With HSE, we obtain for SrAl₂O₇B₂(011̄2) surface (R3̄c) (a half layer of O termination above a half layer of Sr, a half layer of O and B, from the bulk band edges) a CBM depth below vacuum of 1.8 eV.
Calculations on the (10-11) surface of huntite-type YGa3(BO3)4 (R32) (ending in O over O and B and, on the other side, ending in 2 O over Ga) with r²SCAN yield an average surface energy of 0.89 J m-2, an energy of filled surface states above the top of the valence band of 0.88 eV, an E_CBM − E_SS (lowest unoccupied surface state) of 0.69 eV and a mean tensile surface stress τ (in-plane average) of 3.1 N/m.
With HSE, we obtain for a N-on-O substitution (NO) in Ta₄Na₂O₁₁ (R3̄c) (18e Wyckoff site, (x, y, z) = (0.75, 0, 0.25)) (remark: further charges may be stable) a (3+/2+) charge transition level above the VBM of 1.29 eV, a (3+/2+) charge transition level below the CBM of 3.72 eV, a (2+/+) charge transition level above the VBM of 2.20 eV, a (2+/+) charge transition level below the CBM of 2.81 eV, a (+/−) charge transition level above the VBM of 2.29 eV and a (+/−) charge transition level below the CBM of 2.72 eV.
Calculations on a Mg self-interstitial (Mgᵢ) in ilmenite-type MgGeO₃ (at the chemical potential limit most favorable to the defect) with r2SCAN with HSE06 band edges yield a formation energy E_f of the defect with charge +2 for a Fermi level at the top of the valence band of -3.89 eV and a formation energy E_f of the defect with charge 0 for a Fermi level at the top of the valence band of 6.43 eV.
With r2SCAN with HSE06 band edges, we obtain for a vanadium-on-In substitution in wurtzite InN (P6₃mc) (chemical potentials set by the host's decomposition products) (remark: further charges may be stable; Its formation energy is below zero at every Fermi level, so either the crystal takes up this defect in bulk, or a competing phase that would limit it isn't listed) a formation energy with the Fermi level at midgap of -1.29 eV.
Calculations on interstitial Be neighboring a Mn-on-Ga substitution (Beᵢ–Mn(Ga)) in wurtzite GaN (P6₃mc) with HSE yield a pair binding energy for Fermi energy at the valence band edge (energy released on pairing) of -0.83 eV, a pair binding energy for Fermi energy at mid-gap (energy released on pairing) of 1.33 eV, a pair binding energy for Fermi energy at the conduction band edge (energy released on pairing) of 1.33 eV and a pair binding energy for neutral defects (energy released on pairing) of 2.93 eV.
Calculations on AgTmSi(101̄0) surface (P6̄2m) (Ag termination above Si) with r²SCAN yield a work function Φ of 4.2 eV.
Calculations on a N-on-S substitution (NS) in In₂Bi₄S₉ (P3̄c1) (12g site at (0.03, 0.35, 0.91)) with HSE yield a (+/−) charge transition level above the VBM of 0.34 eV and a (+/−) charge transition level below the CBM of 0.92 eV.
Calculations on a Li-on-Be substitution (LiBe) in β-BeO with r2SCAN with HSE06 band edges (remark: further charges may be stable) yield a ZPL energy for electron capture by the 0 charge state of 7.20 eV, a Franck–Condon shift for electron capture at charge 0 of 1.58 eV, an avg. phonon energy (e⁻ capture at q = 0) of 98 meV, a lower bound to the Huang-Rhys S factor for electron capture at a centre in charge state 0 of 16.2, a classical CC-diagram barrier to nonradiative electron trapping by a defect of charge 0 of 4.99 eV and a peak emission energy E_em for electron capture at charge 0 (if radiative) of 5.62 eV.
Calculations on the (01-12) surface of Sr2YSbO6 (R-3) (ending in O over 2 Sr and, on the other side, ending in 2 O over YSb) with r²SCAN yield an average surface energy of 1.20 J m-2, an energy of filled surface states above the top of the valence band of 0.49 eV, an E_CBM − E_SS (lowest unoccupied surface state) of 1.53 eV and a mean tensile surface stress τ (in-plane average) of 1.2 N/m.
Calculations on Au on Si's site next to Bi on Si's site in diamond cubic Si (Fd-3m) with HSE yield a M_tot (q = -1) of 1 μ_B.
With r²SCAN, we obtain for the (001) surface of ErCu2Si2 (I4/mmm) (ending in half a plane of Er over Si) a work function Φ of 3.3 eV.
Calculations on Bi₂SnBa₇O₂(001) surface (I4/mmm) (Ba termination above Bi) with r2SCAN+rVV10 yield a mean tensile surface stress (τ_11 + τ_22)/2 of 0.4 N/m.
With HSE, we obtain for BiS₂(312̄) surface (C2/m) (S termination above S and S, from the bulk band edges) a CBM depth below vacuum of 3.8 eV.
Calculations on GaIn₃Sb₄(101) surface (I4̄2m) (a half layer of In termination above Sb) with r2SCAN+rVV10 yield an E_surf of 0.8 J m-2.
Calculations on Ba on Cs's site in CsLiHgS2 (Cmme) (in the growth that favours it most) with r2SCAN+rVV10 with HSE06 band edges yield a formation energy E_f of the defect with charge +1 for a Fermi level at the top of the valence band of -0.65 eV and a formation energy E_f of the defect with charge -1 for a Fermi level at the top of the valence band of 4.55 eV.
Calculations on Eu on Ba's site in tetragonal BaTiO3 (P4mm) with r2SCAN with HSE06 band edges (remark: By its imaginary polar vibration the perfect crystal would distort at 0 K, and these numbers are for the undistorted form) yield a (+/0) charge transition level above the VBM of 2.10 eV, a (+/0) charge transition level below the CBM of 1.21 eV, a (0/−) charge transition level above the VBM of 3.22 eV and a (0/−) charge transition level below the CBM of 0.09 eV.
With r2SCAN+rVV10 with HSE06 band edges, we obtain for a Mn-on-Cd substitution (MnCd) in Cd₄Te₃Se (R3m) (3a (0, 0, 0.74)) a number of unpaired electrons in the 0 charge state of 5.
With r2SCAN+rVV10 with HSE06 band edges, we obtain for interstitial Te in AgAlTe2 (I-42d) (remark: further charges may be stable) a number of unpaired electrons in the +2 charge state of 0.00, a number of unpaired electrons in the +1 charge state of 1, a number of unpaired electrons in the 0 charge state of 0.00 and a number of unpaired electrons in the -2 charge state of 0.00.
With HSE, we obtain for CdTlBr₃(102) surface (Pnma) (Tl termination above Br, from the bulk band edges) an ionization potential of 6.5 eV.
With r2SCAN with HSE06 band edges, we obtain for an O-on-As substitution (OAs) in MgAs₂ (I4₁22) a ZPL energy for electron capture by the 0 charge state of 0.77 eV, a Franck–Condon shift for electron capture at charge 0 of 0.27 eV, an avg. phonon energy (e⁻ capture at q = 0) of 24 meV, a lower bound to the Huang-Rhys S factor for electron capture at a centre in charge state 0 of 11.2, a classical CC-diagram barrier to nonradiative electron trapping by a defect of charge 0 of 0.22 eV and a peak emission energy E_em for electron capture at charge 0 (if radiative) of 0.50 eV.
With r²SCAN, we obtain for the (010) surface of NpAsS (P21/m) (ending in NpAsS over NpAsS) a Np surface-atom displacement along the outward normal, referenced to the slab center of -0.27 Å, an As surface-atom displacement along the outward normal, referenced to the slab center of -0.09 Å and a S surface-atom displacement along the outward normal, referenced to the slab center of 0.08 Å.
With r2SCAN+rVV10 with HSE06 band edges, we obtain for a vacant Mo site (VMo) in MoWS₄ (Amm2) (at the chemical potential limit most favorable to the defect) (remark: further charges may be stable) a formation energy with the Fermi level at midgap of 3.81 eV.
With r2SCAN+rVV10 with HSE06 band edges, we obtain for interstitial H (Hᵢ) in Cd₂TeSe (P4̄m2) (at the chemical potential limit most favorable to the defect) a formation energy E_f of the defect with charge +1 for a Fermi level at the top of the valence band of 0.76 eV and a formation energy E_f of the defect with charge -1 for a Fermi level at the top of the valence band of 3.17 eV.